Mg$_2$CdHgTe$_4$ (P3m1, No. 156)
functional: SevenNet-l3i5+D3(BJ) (machine-learned potential)
second-order elastic constant C$_{44}$: 9.21 GPa
Poisson's ratio (Hill): 0.379
polycrystalline longitudinal sound velocity: 3.084 km/s
polycrystalline transverse sound velocity: 1.363 km/s
θ$_D$^el: 141.2 K

NaGaGe (P6$_3$/mmc, No. 194)
functional: HSE
V/N: 24 A^3/atom

Mn$_2$Co$_2$HfZrSi$_4$ (C222, No. 21)
functional: r²SCAN+rVV10
density of electronic states g(E) within roughly 0.4 eV on either side of the Fermi level: 0.721 states/eV per atom

CsCdTlCl$_6$ (P312, No. 149)
functional: r²SCAN
lowest Γ-point phonon frequency excluding acoustic modes (imaginary reported as negative): 44.62 cm-1
average electronic part of the relative permittivity: 2.759
orientationally averaged refractive index in the long-wavelength limit: 1.661